Compound & Case & Theory & Remark & Result \\
\hline
α-cristobalite SiO$_2$(101) with a single-silanol density of 4.9 nm⁻² & band of the O-H stretch of hydrogen-bonded OH bonded to Si (the higher in wavenumber of 2 such; one mode per cell) at the reacting site after the step O-H* + SiMe3(OMe) → O-SiMe2(OMe)* + CH4, 1.6 nm² cell & rev-vdW-DF2 & not checked against measurements; the product may have lower forms & I$_{IR}$ per cell (E ⊥ surface) 210 km/mol \\
(0001) surface of β-Si$_3$N$_4$ bearing 6.0 NH$_2$ and 6.0 NH per square nanometer & band of the N-H stretch of hydrogen-bonded NH2 bonded to Hf and Si (one mode per cell) at the reacting site after the step N-HfCl2(NH2)* + NH3 → N-HfCl(NH2)2* + HCl (earlier: HfCl4 binds at N-H and loses Cl as HCl, then NH3 replaces the grafted group's Cl with NH2, releasing HCl), 1.5 nm² cell & PBEsol & not checked against measurements; the product may have lower forms; rough, from few k-points & sum of the two in-plane components of the infrared intensity per cell 540 km/mol \\
a-InGaZnO$_4$ (6.9 OH/nm²) & band of the bend of OH bonded to two Zn (mixed with the bend of OH bonded to Ga and Zn; the higher in wavenumber of 2 such; 2 modes per cell) at the reacting site after the step O-H* + O-AlCl2* → (O)2AlCl* + HCl (earlier: AlCl3 monomer binds at O-H and loses Cl as HCl), 1.2 nm² cell & PBEsol & not checked against measurements; one small patch, and a learned potential made the glass; other bonds also changed, which the equation doesn't show; the product may have lower forms & I$_{IR}$ per cell (E ⊥ surface) 35 km/mol \\
hydroxylated ($\bar{1}$11) face of monoclinic-phase HfO$_2$ with singly coordinated OH at 2.3 nm⁻² and bridging OH at 2.3 nm⁻² & band of the bend of OH bonded to Hf (one mode per cell) at the reacting site before the step O-H* + SiCl4 → O-SiCl3* + HCl, 1.3 nm² cell & PBEsol & not checked against measurements & I$_{IR}$ per cell (E ⊥ surface) 16 km/mol \\
uncovered (0001) face of ruthenium & band of the symmetric Ru-O stretch of OH bonded to three Ru (one mode per cell) at the reacting site after the step H2O → OH* + H* (H2O dissociates at a bond to H), 1.0 nm² cell & rev-vdW-DF2 & not checked against measurements; the product may have lower forms & I$_{IR}$ per cell (E ⊥ surface) 1.9 km/mol \\
OH–Si(111) with one OH on every atop site & band of the symmetric C-H stretch of CH3 bonded to Si (3 modes per cell) at the reacting site after the step O-H* + SiMe3(NMe2) → O-SiMe3* + HNMe2, 1.2 nm² cell & r2SCAN+rVV10 & not checked against measurements; an idealized termination; the product may have lower forms & I$_{IR}$ per cell (E ⊥ surface) 11 km/mol \\
hydroxylated α-Al$_2$O$_3$(0001) slab bearing 15.3 bridging OH per square nanometer of surface & band of the bend of OH bonded to two Al (the 3rd highest in wavenumber of 3 such; one mode per cell) at the reacting site before the step O-H* + SiPh(OMe)3 → O-SiPh(OMe)2* + MeOH, 1.4 nm² cell & r2SCAN+rVV10 & not checked against measurements; less sure, as it couples to atoms that were held & I$_{IR}$ per cell (E ⊥ surface) 4.9 km/mol \\